| formula | system | theory | remark | result |
|---|---|---|---|---|
| amorphous In2O3 | O atom (bonded to 4 In; 3.20 Å from the defect) at an O vacancy holding two H (charge +2; as one H on metal and a hydroxyl; the missing O was bonded to 4 In; nearest metals In at 2.0 Å, In at 2.1 Å, In at 2.7 Å, In at 2.8 Å and In at 3.8 Å) | HSE06 on r²SCAN geometries | such values missed their lab check; a learned potential made the glass | C_Q (e²qQ/h) of ¹⁷O 3.02 MHz |
| InGaZnO4 in a low-density amorphous state at 4.75 g/cm³ | O atom (bonded to 2 Ga and 1 Zn at 1.86 to 1.91 Å), defect-free, quenched sample 3 | HSE06 on r²SCAN geometries | such values missed their lab check; a learned potential made the glass | C_Q (e²qQ/h) of ¹⁷O 4.76 MHz |
| amorphous In-Ga-Zn-O (In:Ga:Zn = 3:1:2) | O atom (bonded to 2 In and 1 Zn; to 3 In and 1 Zn without the defect; 2.83 Å from the defect) at interstitial H (charge +1; as a hydroxyl; nearest metals Zn at 2.4 Å, In at 2.7 Å, In at 2.7 Å, In at 2.7 Å and Ga at 3.4 Å) | DFT (r2SCAN) | such values missed their lab check; a learned potential made the glass | C_Q (e²qQ/h) of ¹⁷O 4.57 MHz; quadrupole asymmetry parameter η 0.42 |
| amorphous In-Zn oxide (In:Zn = 1:1) | O atom (bonded to 1 In and 3 Zn; 3.17 Å from the defect) at an O vacancy (charge 0; the missing O was bonded to 3 In and 1 Zn; nearest metals Zn at 1.9 Å, In at 2.1 Å, In at 2.2 Å, In at 2.7 Å and Zn at 3.3 Å) | HSE06 on r²SCAN geometries | such values missed their lab check; a learned potential made the glass; the structure isn't a minimum in HSE06; it may ionize in a larger cell | C_Q (e²qQ/h) of ¹⁷O -1.87 MHz |
| amorphous In-Ga-Zn oxide (In:Ga:Zn = 2:1:1) | O atom (bonded to 3 In and 1 Zn; to 2 In and 1 Zn without the defect; 3.43 Å from the defect) at an O vacancy holding one H (charge +1; as H on metal; the missing O was bonded to 1 Ga and 2 Zn; nearest metals Ga at 1.9 Å, Zn at 2.0 Å, Zn at 2.8 Å, Zn at 3.0 Å and Zn at 3.3 Å) | HSE06 on r²SCAN geometries | such values missed their lab check; a learned potential made the glass | C_Q (e²qQ/h) of ¹⁷O -1.63 MHz |
| amorphous In-Ga-Zn-O (In:Ga:Zn = 1:1:2) | O atom (bonded to 1 In and 3 Zn; 2.69 Å from the defect) at an O vacancy holding two H (charge 0; as two H on metals; the missing O was bonded to 1 In and 3 Zn; nearest metals Zn at 1.8 Å, In at 2.1 Å, Zn at 2.1 Å, Zn at 2.6 Å and Zn at 3.5 Å) | HSE06 on r²SCAN geometries | such values missed their lab check; a learned potential made the glass | C_Q (e²qQ/h) of ¹⁷O -1.53 MHz |
| amorphous In-Ga-Zn-O (In:Ga:Zn = 1:3:6) | O atom (bonded to 1 In and 2 Zn at 1.92 to 2.04 Å), defect-free, quenched sample 4 | DFT (r2SCAN) | such values missed their lab check; a learned potential made the glass | C_Q (e²qQ/h) of ¹⁷O 3.70 MHz; quadrupole asymmetry parameter η 0.26 |
| amorphous form of Ga2O3 | O atom (bonded to 3 Ga at 1.78 to 1.94 Å), defect-free, quenched sample 3 | DFT (r2SCAN) | such values missed their lab check; a learned potential made the glass | C_Q (e²qQ/h) of ¹⁷O 6.13 MHz; quadrupole asymmetry parameter η 0.28 |
| amorphous In-Ga oxide (In:Ga = 1:1) | O atom (bonded to 1 In and 2 Ga; 2.78 Å from the defect) at an O vacancy holding one H (charge +1; as H on metal; the missing O was bonded to 1 In and 3 Ga; nearest metals Ga at 1.8 Å, In at 2.0 Å, Ga at 2.5 Å, Ga at 2.7 Å and Ga at 3.0 Å) | LAK on r²SCAN geometries | such values missed their lab check; a learned potential made the glass; the sign means little, as η is near 1 | C_Q (e²qQ/h) of ¹⁷O -4.97 MHz |
| amorphous Ga-Zn-O with Ga:Zn = 1:1 | O atom (bonded to 2 Ga and 1 Zn at 1.89 to 1.95 Å), defect-free, quenched sample 2 | DFT (r2SCAN) | such values missed their lab check; a learned potential made the glass | C_Q (e²qQ/h) of ¹⁷O 3.74 MHz; quadrupole asymmetry parameter η 0.60 |
| amorphous Ga-Zn-O with Ga:Zn = 5:1 | O atom (bonded to 2 Ga and 1 Zn; 2.48 Å from the defect) at interstitial H (charge -1; as a hydroxyl; nearest metals Ga at 2.3 Å, Ga at 2.4 Å, Ga at 2.4 Å, Ga at 2.9 Å and Ga at 3.0 Å) | HSE06 on r²SCAN geometries | such values missed their lab check; a learned potential made the glass; metals trap two of the electrons, and in HSE06 such forms are almost never as stable as charge +1 | C_Q (e²qQ/h) of ¹⁷O 5.30 MHz |
| amorphous In-Ga-Zn oxide (In:Ga:Zn = 5:1:6) | O atom (bonded to 1 Ga and 3 Zn; 2.72 Å from the defect) at an O vacancy (charge 0; the missing O was bonded to 2 In and 1 Ga; nearest metals Ga at 1.5 Å, In at 1.8 Å, Zn at 3.2 Å, In at 3.3 Å and Zn at 3.4 Å) | LAK on r²SCAN geometries | such values missed their lab check; a learned potential made the glass; includes a lasting rearrangement of the glass | C_Q (e²qQ/h) of ¹⁷O 3.83 MHz |
| amorphous In-Ga-Zn-O (In:Ga:Zn = 2:1:2) | O atom (bonded to 3 In and 1 Zn at 1.92 to 2.27 Å), defect-free, quenched sample 4 | DFT (r2SCAN) | such values missed their lab check; a learned potential made the glass | C_Q (e²qQ/h) of ¹⁷O 1.33 MHz; quadrupole asymmetry parameter η 0.46 |
| amorphous In-Ga-Zn oxide (In:Ga:Zn = 4:2:3) | O atom (bonded to 1 In, 1 Ga and 2 Zn; 3.80 Å from the defect) at interstitial H (charge +1; as a hydroxyl; nearest metals Ga at 2.4 Å, Zn at 2.5 Å, In at 2.5 Å, Zn at 2.7 Å and In at 2.7 Å) | LAK on r²SCAN geometries | such values missed their lab check; a learned potential made the glass | C_Q (e²qQ/h) of ¹⁷O 2.52 MHz |
| amorphous In-Ga-Zn-O (In:Ga:Zn = 2:2:1) | O atom (bonded to 1 In, 1 Ga and 1 Zn; 3.48 Å from the defect) at interstitial H (charge -1; as a hydroxyl; nearest metals Zn at 2.5 Å, Ga at 2.5 Å, In at 2.8 Å, Zn at 2.8 Å and In at 3.0 Å) | DFT (r2SCAN) | such values missed their lab check; a learned potential made the glass; metals trap two of the electrons, and in HSE06 such forms are almost never as stable as charge +1 | C_Q (e²qQ/h) of ¹⁷O 5.36 MHz; quadrupole asymmetry parameter η 0.62 |
| amorphous Ga-Zn-O with Ga:Zn = 2:1 | O atom (bonded to 2 Ga and 1 Zn; 3.01 Å from the defect) at an O vacancy holding one H (charge -1; as H on metal; the missing O was bonded to 3 Ga; nearest metals Ga at 1.4 Å, Ga at 1.6 Å, Ga at 2.2 Å, Ga at 3.4 Å and Zn at 3.4 Å) | LAK on r²SCAN geometries | such values missed their lab check; a learned potential made the glass; metals trap two of the electrons, and in HSE06 such forms are almost never as stable as charge +1 | C_Q (e²qQ/h) of ¹⁷O 5.42 MHz |
| amorphous In-Ga-Zn-O (In:Ga:Zn = 1:4:1) | O atom (bonded to 2 Ga and 1 Zn at 1.84 to 1.97 Å), defect-free, quenched sample 1 | DFT (r2SCAN) | such values missed their lab check; a learned potential made the glass | C_Q (e²qQ/h) of ¹⁷O 4.47 MHz; quadrupole asymmetry parameter η 0.43 |
| amorphous In-Zn-O with In:Zn = 5:1 | O atom (bonded to 3 In; 2.46 Å from the defect) at an O vacancy (charge 0; the missing O was bonded to 4 In; nearest metals In at 2.0 Å, In at 2.1 Å, In at 2.3 Å, In at 2.4 Å and In at 3.5 Å) | HSE06 on r²SCAN geometries | such values missed their lab check; a learned potential made the glass; it may ionize in a larger cell | C_Q (e²qQ/h) of ¹⁷O 5.36 MHz |
| amorphous In-Ga oxide (In:Ga = 3:1) | O atom (bonded to 2 In and 1 Ga at 1.85 to 2.22 Å), defect-free, quenched sample 2 | HSE06 on r²SCAN geometries | such values missed their lab check; a learned potential made the glass | C_Q (e²qQ/h) of ¹⁷O -4.88 MHz |
| amorphous Ga-Zn-O with Ga:Zn = 1:2 | O atom (bonded to 1 Ga and 3 Zn; 3.70 Å from the defect) at an O vacancy (charge +2; the missing O was bonded to 1 Ga and 2 Zn; nearest metals Zn at 2.1 Å, Ga at 2.5 Å, Zn at 2.5 Å, Ga at 2.6 Å and Ga at 3.7 Å) | DFT (r2SCAN) | such values missed their lab check; a learned potential made the glass; the sign means little, as η is near 1 | C_Q (e²qQ/h) of ¹⁷O -2.14 MHz; quadrupole asymmetry parameter η 0.91 |
| amorphous In-Ga-Zn oxide (In:Ga:Zn = 1:3:2) | O atom (bonded to 1 Ga and 2 Zn at 1.92 to 2.06 Å), defect-free, quenched sample 7 | r²SCAN with semicore states | such values missed their lab check; a learned potential made the glass | C_Q (e²qQ/h) of ¹⁷O 3.56 MHz |
| amorphous In-Ga-Zn-O (In:Ga:Zn = 4:1:1) | O atom (bonded to 1 In, 1 Ga and 2 Zn at 1.83 to 2.17 Å), defect-free, quenched sample 2 | r²SCAN with semicore states | such values missed their lab check; a learned potential made the glass | C_Q (e²qQ/h) of ¹⁷O -2.48 MHz |
| amorphous In-Ga-Zn oxide (In:Ga:Zn = 1:1:4) | O atom (bonded to 4 Zn; 3.22 Å from the defect) at an O vacancy (charge 0; the missing O was bonded to 1 In, 1 Ga and 2 Zn; nearest metals Ga at 1.6 Å, Zn at 1.7 Å, In at 2.4 Å, Zn at 2.6 Å and Zn at 3.3 Å) | DFT (r2SCAN) | such values missed their lab check; a learned potential made the glass | C_Q (e²qQ/h) of ¹⁷O -2.67 MHz; quadrupole asymmetry parameter η 0.44 |
| amorphous In-Ga-Zn oxide (In:Ga:Zn = 5:1:3) | O atom (bonded to 2 In, 1 Ga and 1 Zn at 1.85 to 2.34 Å), defect-free, quenched sample 1 | LAK on r²SCAN geometries | such values missed their lab check; a learned potential made the glass | C_Q (e²qQ/h) of ¹⁷O -2.55 MHz |
| amorphous In-Zn-O with In:Zn = 1:5 | O atom (bonded to 1 In and 3 Zn; 3.19 Å from the defect) at an O vacancy (charge +2; the missing O was bonded to 3 In; nearest metals In at 2.1 Å, In at 2.3 Å, In at 2.9 Å, Zn at 2.9 Å and Zn at 3.1 Å) | DFT (r2SCAN) | such values missed their lab check; a learned potential made the glass; includes a lasting rearrangement of the glass | C_Q (e²qQ/h) of ¹⁷O -0.95 MHz; quadrupole asymmetry parameter η 0.89 |
| amorphous In-Zn-O with In:Zn = 2:1 | O atom (bonded to 4 In; 2.57 Å from the defect) at interstitial H (charge -1; as a hydroxyl; nearest metals In at 2.3 Å, Zn at 2.3 Å, In at 2.4 Å, In at 2.5 Å and In at 2.9 Å) | DFT (r2SCAN) | such values missed their lab check; a learned potential made the glass; it may ionize in a larger cell; metals trap two of the electrons, and in HSE06 such forms are almost never as stable as charge +1; includes a lasting rearrangement of the glass | C_Q (e²qQ/h) of ¹⁷O 2.06 MHz; quadrupole asymmetry parameter η 0.73 |
| amorphous Ga-Zn oxide (Ga:Zn = 1:5) | O atom (bonded to 4 Zn; 2.94 Å from the defect) at an O vacancy holding one H (charge +1; as H on metal; the missing O was bonded to 4 Zn; nearest metals Zn at 1.7 Å, Zn at 2.1 Å, Zn at 2.7 Å, Zn at 2.7 Å and Ga at 3.2 Å) | HSE06 on r²SCAN geometries | such values missed their lab check; a learned potential made the glass | C_Q (e²qQ/h) of ¹⁷O 2.10 MHz |
| amorphous In-Ga-Zn oxide (In:Ga:Zn = 1:2:1) | O atom (bonded to 1 In and 2 Ga at 1.85 to 2.22 Å), defect-free, quenched sample 2 | DFT (r2SCAN) | such values missed their lab check; a learned potential made the glass | C_Q (e²qQ/h) of ¹⁷O 6.35 MHz; quadrupole asymmetry parameter η 0.23 |
| amorphous In-Zn oxide (In:Zn = 1:3) | O atom (bonded to 2 In and 1 Zn; 3.86 Å from the defect) at interstitial H (charge -1; as a hydroxyl; nearest metals Zn at 2.4 Å, Zn at 2.4 Å, In at 2.5 Å, In at 2.6 Å and Zn at 3.4 Å) | LAK on r²SCAN geometries | such values missed their lab check; a learned potential made the glass; it may ionize in a larger cell; metals trap two of the electrons, and in HSE06 such forms are almost never as stable as charge +1 | C_Q (e²qQ/h) of ¹⁷O 2.63 MHz |
| amorphous In-Ga-O with In:Ga = 2:1 | O atom (bonded to 2 In and 2 Ga; to 1 In and 2 Ga without the defect; 3.48 Å from the defect) at interstitial H (charge -1; as a hydroxyl; nearest metals Ga at 2.3 Å, In at 2.6 Å, Ga at 2.7 Å, In at 3.0 Å and Ga at 3.5 Å) | HSE06 on r²SCAN geometries | such values missed their lab check; a learned potential made the glass; it may ionize in a larger cell; metals trap two of the electrons, and in HSE06 such forms are almost never as stable as charge +1; includes a lasting rearrangement of the glass; the sign means little, as η is near 1 | C_Q (e²qQ/h) of ¹⁷O 3.09 MHz |
| amorphous In-Ga-O with In:Ga = 1:5 | O atom (neighbours Ga at 1.81 Å (which has 4 O), Ga at 1.92 Å (3 O), In at 2.12 Å (5 O); 2.17 Å from the defect) at an O vacancy (charge 0; the missing O was bonded to 4 Ga; nearest metals Ga at 1.3 Å, Ga at 1.6 Å, Ga at 2.3 Å, Ga at 2.3 Å and Ga at 3.4 Å) | HSE06 on r²SCAN geometries | such values missed their lab check; a learned potential made the glass | C_Q (e²qQ/h) of ¹⁷O 5.58 MHz; quadrupole asymmetry parameter η 0.15 |
| amorphous In-Ga-O with In:Ga = 1:2 | O atom (bonded to 2 In and 1 Ga; 3.59 Å from the defect) at an O vacancy (charge 0; the missing O was bonded to 1 In and 2 Ga; nearest metals Ga at 1.6 Å, Ga at 1.7 Å, In at 2.2 Å, In at 3.3 Å and Ga at 3.5 Å) | LAK on r²SCAN geometries | such values missed their lab check; a learned potential made the glass | C_Q (e²qQ/h) of ¹⁷O 4.56 MHz |